DFT results

- an intermediate of the gas-phase ligand exchange B(CH3)3 + Zn(C2H5)2 → B(CH2CH3)(CH3)2 + Zn(C2H5)(CH3), singlet, with both the old and the new bonds: ωB97X-D3(BJ) C-Zn Mayer bond order (additional bond between the two reactants) 0.20, total Hirshfeld charge on the first reactant's atoms -0.25 e